Calculated properties

YZrRe$_{4}$(0001) surface [P-3m1] by DFT (PBE) → WF 2.62 eV
CaPtZn(100) surface [Pnma] by DFT (r2SCAN) → WF 2.53 eV
Mg$_{2}$Ga(10-10) surface [P-62c] by DFT (r2SCAN) → WF 3.90 eV
Ba2Y4Rh11 [P-3m1], (0001) surface by DFT (PBE) → WF 1.81 eV
Cs$_{2}$Ba$_{2}$Au$_{7}$Sn$_{2}$(0001) surface [R-3m] by DFT (PBE) → WF 1.86 eV
Ta$_{6}$C$_{2}$N(20-21) surface [P-31m] by DFT (r2SCAN) → WF 3.56 eV
LaB$_{2}$(11-21) surface [P6/mmm] by DFT (PBE) → WF 2.32 eV
AcGaSi [Cmcm], (110) surface by DFT (r2SCAN) → WF 3.44 eV
BaCuBi [P63/mmc], (10-12) surface by DFT (r2SCAN) → WF 3.10 eV
B2 YAu(211) surface by DFT (PBE) → WF 3.21 eV
HfTiGe$_{2}$S$_{2}$(001) surface [P4/nmm] by DFT (r2SCAN) → WF 4.61 eV
CsCl-type LiAl(310) surface by r2SCAN+rVV10 → WF 3.55 eV
Th$_{2}$SbN$_{2}$(001) surface [I4/mmm] by DFT (r2SCAN) → WF 5.18 eV
Ba$_{3}$Cu$_{2}$Au$_{2}$(010) surface [Immm] by DFT (PBE) → WF 2.29 eV
La3Tl5 [Cmcm], (112) surface by DFT (r2SCAN) → WF 3.52 eV
PrMgGe [P4/nmm], (112) surface by DFT (r2SCAN) → WF 3.35 eV